Calculations on Ru replacing Pt (Ru_{Pt}) in 1T-PtS2 (substituted fraction x = 1/9) with rVV10 yield a calculated HOMO-LUMO gap of 0.000 eV.
With MS-B86bl, we obtain for P replacing Te (P_{Te}) (site 1 of 3) in Hg6SSe2Te3 (P1) (substituted fraction x = 1/9) a calculated HOMO-LUMO gap of 0.000 eV.